DFT results

Q: What does GW (G₀W₀@PBE) give for zinc-blende ClLi?
A: The calculated band gap is 8.93 eV.
When ClLi (phase not stated) is measured, the band gap is 9.4 eV (minimum gap).

Task: estimate the DFT-LDA result for SnTe4Zr (P2/m, #10) (remark: doubtful).
Answer: density of states within about 0.2 eV of the Fermi level 0.491 states/eV per atom

Task: estimate the GGA-PBE result for Cu7InO4 (C2/m, #12).
Answer: bulk modulus 80 GPa

Q: What does SevenNet-0 (machine-learned potential) give for CaMnS2 (R3m, #160) (remark: not the ground state)?
A: The bulk modulus is 44 GPa.

Task: estimate the PET-MAD-S 1.6+D3(BJ) (machine-learned potential) result for GaSc2N3 (P-3m1).
Answer: volume 10.5 Å³/atom

Task: estimate the LDA (VWN) result for MnS2 (R-3m).
Answer: net moment 0.90 μB/atom

Q: What does GGA-PBEsol give for Se (P3_121, #152) ((0001) in-plane biaxial strain of +3%, no out-of-plane cell relaxation)?
A: The calculated band gap is 0.51 eV.
Experiment gives unstrained Se (P3121) a band gap of 1.8 eV (298 K).

Q: What does r²SCAN give for ordered Mg0.25Zn0.75S0.5Se0.5 (P3m1, #156)?
A: The volume is 21.9 Å³/atom.